Calculated properties

We ran r2SCAN on MgIrZn2 [Fm-3m] and found that its electronic DOS at the Fermi energy is 0.36 per eV per atom.